{"compound": "orthorhombic Bi1 O8 Sb1 Sc2", "space_group": "Immm", "method": "LDA", "enthalpy of mixing ΔH_mix from the Cmmm end members ScBiO4 and ScSbO4 [meV atom⁻¹]": 1.623}